r²SCAN predicts that the O_i-Zr_Hf complex in monoclinic hafnium oxide (P21/c, #14) (charge 0, at a 3-fold site of O, C1 symmetry, atom: the defect's O, with 1 O, 1 Zr and 2 Hf as neighbours) has an on-site IFC along the stiffest principal axis (rest of the lattice fixed) of 27.1 eV/Å², a middle eigenvalue of the on-site force-constant matrix with all other atoms held fixed of 10.1 eV/Å² and a minimum principal value of the onsite force-constant tensor Φii (all other atoms clamped) of 4.80 eV/Å². r²SCAN predicts that the Li_i-B_Si complex in alpha-quartz silica (P3221, #154) (charge 0, C1 but nearly C2 symmetry, atom: the defect's B, with 4 O and 1 Li as neighbours) has an on-site IFC along the stiffest principal axis (rest of the lattice fixed) of 34.1 eV/Å², a middle eigenvalue of the on-site force-constant matrix with all other atoms held fixed of 28.0 eV/Å² and a minimum principal value of the onsite force-constant tensor Φii (all other atoms clamped) of 21.6 eV/Å².